| compound | symmetry | system | theory | remark | change in unrelaxed cleavage energy per N atom with respect to the pristine crystal [eV] | peak cohesive stress in unrelaxed cleavage, approximated by the stress at r2SCAN's peak-stress opening [GPa] | peak traction change Δσ_max/σ_max,0 relative to the pure crystal (estimated at the r²SCAN peak opening) [%] |
|---|---|---|---|---|---|---|---|
| MoSi2 (moly disilicide) | I4/mmm | decohesion at a (001) layer of nitrogen atoms substituting for silicon, C11b structure, 2.44 N per nm² or 1 per 4 primitive cells of the plane, charge-neutral cell, cleaved between atomic planes 1.33 Å apart, Si-terminated on both sides | PBEsol on rescaled r2SCAN geometries | not checked against measurements | -2.48 | 30.3 | -15.5 |